With DFT-r2SCAN, we obtain for HfMo [No. 67] (lattice fixed to that of TiMo) a N(E) within ~0.2 eV of EF of 0.956 states/eV per atom and an avg. Fermi velocity vF of 4.488 10⁵ m/s.
Calculations on Ca2AuB [No. 160] with HISS+SOC yield a N(E) within ~0.2 eV of EF of 0.470 states/eV per atom and an avg. Fermi velocity vF of 5.450 10⁵ m/s.
With PET-OMat-S (machine-learned potential), we obtain for Mg4Mn4Si3Ge [I4mm] (+0.5% uniaxial strain along [110]) (remark: not the ground state) a lowest zone-center optical phonon frequency (negative if imaginary) of 114.1 1/cm.
With LDA+SOC, we obtain for CdI2-type hafnium diselenide (under +5.4% shear between [1-100] and [11-20]) a computed energy gap of 0.0 eV. Experimentally, HfSe2 (P-3m1) has a band gap of 1.13 eV (n-type).
Calculations on AlB3P2Sb2 [No. 35] with DFT-r2SCAN (remark: without LO-TO splitting) yield a highest phonon wavenumber at q = 0 (without LO–TO splitting) of 634 1/cm.
With DFT-r2SCAN, we obtain for LuNiF6 [No. 148] (lattice fixed to that of LuRhF6) (remark: doubtful; without LO-TO splitting) a highest phonon wavenumber at q = 0 (without LO–TO splitting) of 589 1/cm.
Calculations on B5N4P [I-4] (+1.6% uniaxial strain along [001]) with SOGGA11-X yield a computed energy gap of 6.1 eV.
With DFT-r2SCAN, we obtain for In2PAs [R3m] (+2% biaxial strain in the (0001) plane) a (0001) out-of-plane strain of -1.128 %.
Calculations on In2GaP2As [I-4m2] (+3% biaxial strain in the (001) plane) with DFT-r2SCAN yield a cell parameter a of 4.228 Å, a cell parameter along the c axis of 17.01 Å, a calculated density of 4.763 g/cc, an avg. NN distance rNN of 2.519 Å, a shortest P nearest-neighbour distance of 2.448 Å and a longest P bond length in the first coordination shell of 2.571 Å.
With DFT-PBEsol, we obtain for HfZrSi4C6 [Cm] an electron band mass of 0.31 m_0.
Calculations on WMoPt2 [No. 123] (lattice fixed to that of WMoRh2) with SOGGA (remark: doubtful) yield an avg. Fermi velocity vF of 3.753 10⁵ m/s.
With PET-OMAD-S (machine-learned potential), we obtain for Ba3V2O8 [R-3m] (-1.5% uniaxial strain along [1-100]) a strain energy per atom of 0.816 meV/atom and a uniaxial stress (+ tensile, − compressive) of -1.116 GPa.